Simulation summary

[transition-state theory on HSE06-D3(BJ)//r2SCAN+rVV10] methylated amorphous SiO2 with 2.8 × 10¹⁴ Si-CH3/cm² and 1.4 × 10¹⁴ OH/cm² (SiOCH model), reaction MeSH → SMe* + H* (by S-H scission, opening one of the surface's Si-O bonds; MeSH = methanethiol), supercell area 1.45 nm², p_gas = 10 Pa (remark: r2SCAN+rVV10 missed its lab check on sticking probabilities; one patch of a glass that a learned potential made; the product can fall back, so it assumes a further step that takes 1 s; the slab may have a lower form): log10 of the net rate per site in s⁻¹ at 150 °C, ignoring competing reactions = -10.3, log10 of the net rate per site in s⁻¹ at 250 °C, ignoring competing reactions = -10.7, log10 of the net rate per site in s⁻¹ at 350 °C, ignoring competing reactions = -11.1, log10 of the net rate per site in s⁻¹ at 450 °C, ignoring competing reactions = -11.3